Calculated properties

Fe$_{3}$Al$_{2}$Si$_{4}$ (space group Cmcm, No. 63) (r2SCAN structure, axes a < c < b) was studied in GGA-PBEsol, where its (ρ₀λ)_a, constant mean free path equals 9.63 ×10⁻¹⁶ Ω m², its product of bulk resistivity and electron mean free path for current along b, with constant mean free path equals 190 ×10⁻¹⁶ Ω m², its c-axis ρ₀λ figure of merit in the constant-mean-free-path approximation equals 185 ×10⁻¹⁶ Ω m² and its resistivity-mean free path product ρλ in the constant-λ approximation (from the orientationally averaged conductivity) equals 26.2 ×10⁻¹⁶ Ω m².